We ran PBEsol on CrHf4N6Nb (Amm2, No. 38) and found that its lowest zone-center optical phonon frequency (negative if imaginary) is 127.4 cm⁻¹.
When a 2D form of S2W (-0.5% biaxial strain in its plane) is calculated with PBEsol, the lowest zone-center optical phonon frequency (negative if imaginary) is 296.1 cm⁻¹.
We ran r2SCAN+D3(BJ) on C10H8ClN3 (P-1, No. 2) and found that its lowest zone-center optical phonon frequency (negative if imaginary) is 30.94 cm⁻¹.
When C24H12B2N4S4 (P-1) (at 2 GPa) is calculated with LDA, the lowest zone-center optical phonon frequency (negative if imaginary) is 43.93 cm⁻¹.
We ran EAM (force field) on Co3Fe2Ni2Pd (Cmmm, No. 65) and found that its lowest zone-center optical phonon frequency (negative if imaginary) is 104.6 cm⁻¹.
We ran GFN1-xTB (tight binding) on GePb3Se4 (R-3m, No. 166) and found that its lowest zone-center optical phonon frequency (negative if imaginary) is -193.9 cm⁻¹.
We ran PET-OMat-S (machine-learned potential) on CoPtAuAgSn4 (Cm) and found that its lowest zone-center optical phonon frequency (negative if imaginary) is 47.16 cm⁻¹.
When Ag2MgS3SeZr (Pm, No. 6) is calculated with PBEsol, the lowest zone-center optical phonon frequency (negative if imaginary) is 27.23 cm⁻¹.
We ran rev-vdW-DF2 on BiSbOS2 (P4/nmm) and found that its lowest zone-center optical phonon frequency (negative if imaginary) is -120.3 cm⁻¹.
We ran PET-OMat-S (machine-learned potential) on HfIn5Rh (P4/mmm, No. 123) and found that its lowest zone-center optical phonon frequency (negative if imaginary) is 67.90 cm⁻¹.
We ran SevenNet-l3i5 (machine-learned potential) on Al3Ga2NiSc3 (P-62m, No. 189) and found that its lowest zone-center optical phonon frequency (negative if imaginary) is 120.2 cm⁻¹.
When Co2TaTi5 (P-4m2, No. 115) is calculated with PBEsol, the lowest zone-center optical phonon frequency (negative if imaginary) is 105.2 cm⁻¹.